Calculated properties

PBEsol predicts that CrWN2 in P-3m1 (remark: doubtful) has a volume of 9.0 Å³/atom.
PET-OMAD-S (machine-learned potential) gives W2MoN3 in Imm2 (Imm2 order with 42% unlike pairs) a volume of 10.0 Å³/atom.